Computed values

In2AlP2As in I-4m2 (-0.8% biaxial strain in the (001) plane) was studied in HSE06 hybrid DFT, where its calculated smallest direct gap equals 1.744 eV. Within DD-r2SCANH, CdPbS₂ in R3m, no. 160 (on the lattice of CdHgS2) is found to have a calculated smallest direct gap of 2.131 eV.